Relaxed structures from a DFT study of these cases:
- the reaction Si* + F* + CH3COOH(g) → Si(CH3COO)* + HF(g) at a top Si atom (originally bonded to 3 N and 1 F) on β-Si3N4(0001) with 6.0 F and 6.0 NH per nm²
- a top Si atom (originally bonded to 3 N and 1 F) carrying 1 CH3COO (the surface has 1 F fewer) on β-Si3N4(0001) with 6.0 F and 6.0 NH per nm²

They can include metastable forms and reference structures, such as a clean host or a free molecule. Learned potentials proposed many of the starting structures, and made any amorphous part.

A slab (C2F8H30N60O2Si45), relaxed in r2SCAN+rVV10 with the first 60 atoms held:
147
Lattice="13.1581 0 0 -6.5791 11.3953 0 0 0 27.5" pbc="T T F"
H 10.907 0.976 6
H 6.859 1.361 6
H 1.971 1.461 6
H 4.328 4.775 6
H 0.28 5.159 6
H 8.55 5.26 6
H -2.251 8.573 6
H 6.859 8.958 6
H 1.971 9.058 6
H 4.546 1.866 6.36
H -0.657 2.727 6.36
H 9.269 3.005 6.359
H -2.033 5.664 6.36
H 5.922 6.525 6.36
H 2.689 6.803 6.359
H 4.546 9.463 6.36
H -0.657 10.323 6.36
H -3.89 10.602 6.359
N 8.772 0 7.197
Si 10.487 0.212 7.197
Si 7.731 1.379 7.197
Si 1.52 2.207 7.197
N -0.203 2.392 7.197
N 4.609 2.426 7.197
N 8.752 2.779 7.197
N 2.193 3.798 7.197
Si 3.908 4.011 7.197
Si 1.152 5.177 7.197
Si 8.099 6.006 7.197
N -1.97 6.225 7.197
N 6.376 6.191 7.197
N 2.173 6.577 7.197
N -4.386 7.597 7.197
Si -2.672 7.809 7.197
Si 7.731 8.975 7.197
Si 1.52 9.804 7.197
N -0.203 9.989 7.197
N 4.609 10.023 7.197
N -4.406 10.375 7.197
N 4.386 0 8.649
N 10.985 1.02 8.649
N 1.97 1.372 8.649
N 6.783 1.406 8.649
Si 5.059 1.591 8.649
Si -1.152 2.42 8.649
Si 9.251 3.586 8.649
N -2.193 3.799 8.649
N 4.406 4.818 8.649
N 0.203 5.205 8.649
N 8.549 5.171 8.649
Si -1.52 5.389 8.649
Si 5.427 6.218 8.649
Si 2.672 7.384 8.649
N 4.386 7.597 8.649
N -2.173 8.617 8.649
N 1.97 8.969 8.649
N 6.782 9.003 8.649
Si 5.059 9.188 8.649
Si -1.152 10.017 8.649
Si -3.908 11.183 8.649
N 8.772 0 10.103
Si 10.488 0.203 10.092
Si 7.739 1.385 10.092
Si 1.51 2.208 10.098
N -0.218 2.386 10.104
N 4.621 2.416 10.103
N 8.754 2.794 10.103
N 2.193 3.796 10.105
Si 3.909 4.001 10.092
Si 1.159 5.182 10.093
Si 8.089 6.009 10.092
N -1.96 6.213 10.103
N 6.361 6.186 10.104
N 2.178 6.591 10.103
N -4.386 7.597 10.105
Si -2.669 7.798 10.092
Si 7.739 8.983 10.091
Si 1.51 9.808 10.092
N -0.218 9.985 10.104
N 4.62 10.013 10.103
N -4.403 10.392 10.102
N 10.948 1.028 11.535
N 1.995 1.398 11.548
N 6.793 1.371 11.536
N 4.371 4.828 11.534
N 0.213 5.172 11.536
N 8.571 5.195 11.536
N -2.207 8.623 11.536
N 1.996 8.995 11.535
N 6.792 8.968 11.535
Si 5.077 1.59 11.569
Si -1.164 2.408 11.57
Si 9.243 3.601 11.569
Si -1.503 5.386 11.57
Si 5.416 6.206 11.569
Si 2.665 7.4 11.569
Si 5.075 9.186 11.569
Si -1.162 10.002 11.57
Si -3.912 11.199 11.568
N 4.388 0 11.674
N 10.962 3.799 11.667
N 4.386 7.598 11.671
N -0.148 2.361 12.94
N 4.615 2.505 12.941
N 8.688 2.742 12.945
N 6.436 6.153 12.945
N -1.968 6.296 12.945
N 2.11 6.544 12.943
N -0.14 9.946 12.945
N 4.613 10.096 12.945
N -4.455 10.318 12.932
Si 10.465 0.231 12.981
Si 7.727 1.35 12.98
Si 1.536 2.225 12.992
Si 3.883 4.032 12.978
Si 1.145 5.153 12.984
Si 8.123 6.009 12.983
Si -2.694 7.823 12.979
Si 7.729 8.937 12.975
Si 1.548 9.814 12.979
N 8.772 -0.001 13.133
N 2.193 3.804 13.132
N 8.772 7.588 13.136
H 4.627 1.974 13.803
H -0.584 2.595 13.825
H 9.141 3.018 13.808
H -1.927 5.776 13.813
H 5.966 6.376 13.813
H 2.54 6.835 13.812
H 4.626 9.568 13.808
H -0.605 10.186 13.811
H -3.974 10.582 13.782
F 10.926 1.066 14.256
O 2.09 1.337 14.305
F 6.766 1.324 14.254
F 4.347 4.869 14.255
F 0.186 5.149 14.253
F 8.615 5.19 14.258
F -2.242 8.671 14.254
F 6.783 8.938 14.261
F 2.048 8.996 14.254
C 1.511 1.452 15.529
O 0.645 2.255 15.762
H -4.854 10.853 16.205
C 2.062 0.456 16.5
H 3.152 0.454 16.475
H 1.702 0.673 17.501

A slab (C2F8H30N60O2Si45), relaxed in r2SCAN+rVV10 with the first 60 atoms held:
147
Lattice="13.1581 0 0 -6.5791 11.3953 0 0 0 27.5" pbc="T T F"
H 10.907 0.976 6
H 6.859 1.361 6
H 1.971 1.461 6
H 4.328 4.775 6
H 0.28 5.159 6
H 8.55 5.26 6
H -2.251 8.573 6
H 6.859 8.958 6
H 1.971 9.058 6
H 4.546 1.866 6.36
H -0.657 2.727 6.36
H 9.269 3.005 6.359
H -2.033 5.664 6.36
H 5.922 6.525 6.36
H 2.689 6.803 6.359
H 4.546 9.463 6.36
H -0.657 10.323 6.36
H -3.89 10.602 6.359
N 8.772 0 7.197
Si 10.487 0.212 7.197
Si 7.731 1.379 7.197
Si 1.52 2.207 7.197
N -0.203 2.392 7.197
N 4.609 2.426 7.197
N 8.752 2.779 7.197
N 2.193 3.798 7.197
Si 3.908 4.011 7.197
Si 1.152 5.177 7.197
Si 8.099 6.006 7.197
N -1.97 6.225 7.197
N 6.376 6.191 7.197
N 2.173 6.577 7.197
N -4.386 7.597 7.197
Si -2.672 7.809 7.197
Si 7.731 8.975 7.197
Si 1.52 9.804 7.197
N -0.203 9.989 7.197
N 4.609 10.023 7.197
N -4.406 10.375 7.197
N 4.386 0 8.649
N 10.985 1.02 8.649
N 1.97 1.372 8.649
N 6.783 1.406 8.649
Si 5.059 1.591 8.649
Si -1.152 2.42 8.649
Si 9.251 3.586 8.649
N -2.193 3.799 8.649
N 4.406 4.818 8.649
N 0.203 5.205 8.649
N 8.549 5.171 8.649
Si -1.52 5.389 8.649
Si 5.427 6.218 8.649
Si 2.672 7.384 8.649
N 4.386 7.597 8.649
N -2.173 8.617 8.649
N 1.97 8.969 8.649
N 6.782 9.003 8.649
Si 5.059 9.188 8.649
Si -1.152 10.017 8.649
Si -3.908 11.183 8.649
N 8.772 -0.001 10.102
Si 10.488 0.202 10.091
Si 7.738 1.384 10.092
Si 1.51 2.208 10.095
N -0.218 2.389 10.102
N 4.622 2.416 10.104
N 8.754 2.794 10.103
N 2.194 3.796 10.108
Si 3.911 3.999 10.092
Si 1.161 5.183 10.092
Si 8.089 6.01 10.092
N -1.958 6.215 10.104
N 6.361 6.186 10.104
N 2.176 6.592 10.104
N -4.385 7.598 10.104
Si -2.669 7.8 10.093
Si 7.739 8.983 10.092
Si 1.509 9.808 10.092
N -0.218 9.984 10.104
N 4.621 10.013 10.104
N -4.403 10.392 10.104
N 10.949 1.03 11.534
N 1.988 1.394 11.545
N 6.794 1.369 11.535
N 4.368 4.83 11.534
N 0.214 5.169 11.537
N 8.572 5.197 11.535
N -2.205 8.624 11.537
N 1.992 8.995 11.537
N 6.793 8.967 11.536
Si 5.078 1.591 11.574
Si -1.168 2.41 11.563
Si 9.241 3.602 11.568
Si -1.503 5.388 11.569
Si 5.416 6.206 11.57
Si 2.664 7.401 11.57
Si 5.077 9.186 11.57
Si -1.161 10.005 11.571
Si -3.911 11.197 11.571
N 4.387 0.001 11.67
N 10.962 3.801 11.667
N 4.385 7.598 11.674
N -0.148 2.365 12.935
N 4.623 2.502 12.946
N 8.689 2.744 12.943
N 6.437 6.151 12.945
N -1.964 6.297 12.946
N 2.106 6.543 12.945
N -0.142 9.955 12.948
N 4.615 10.1 12.944
N -4.461 10.329 12.94
Si 10.464 0.231 12.979
Si 7.726 1.352 12.983
Si 1.538 2.215 12.989
Si 3.895 4.024 12.979
Si 1.151 5.147 12.978
Si 8.124 6.014 12.98
Si -2.692 7.827 12.982
Si 7.729 8.943 12.979
Si 1.545 9.817 12.982
N 8.774 0.001 13.133
N 2.197 3.796 13.143
N 8.773 7.592 13.134
H 4.629 1.983 13.823
H -0.627 2.563 13.804
H 9.106 3.046 13.814
H -1.953 5.768 13.809
H 5.969 6.38 13.813
H 2.553 6.824 13.809
H 4.635 9.574 13.809
H -0.603 10.233 13.806
H -4.004 10.61 13.799
F 10.932 1.069 14.255
F 6.775 1.33 14.257
O 2.013 1.368 14.327
F 4.339 4.878 14.252
F 0.2 5.121 14.263
F 8.624 5.193 14.254
F -2.234 8.665 14.257
F 6.772 8.927 14.255
F 2.05 8.996 14.253
C 2.579 1.82 15.483
O 3.749 1.643 15.695
H 1.2 3.364 15.932
C 1.612 2.474 16.414
H 0.779 1.797 16.612
H 2.108 2.751 17.34
